First-principles data

Formula & Symmetry & Functional & Result \\
\hline
InMgBr$_2$Cl & P4/mmm, No. 123 & r²SCAN & mean atomic volume 27.8 A^3/atom \\
Cd$_2$Mg$_3$O$_5$ & Immm, No. 71 & RS-DDH & computed E$_g$ (direct) 3.923 eV \\
ScHfTaO6 & P42nm & G0W0+BSE & ground-state direct-exciton binding energy 0.504 eV; RI at 589 nm (incl. excitons) 2.229 \\
AuAl & P213 & EAM (force field) & lowest Γ-point phonon frequency excluding acoustic modes (imaginary reported as negative) 28.15 cm⁻¹ \\